We ran r²SCAN on Zr₁₀ON₁₀ (space group No. 156) and found that its bulk modulus is 183 GPa.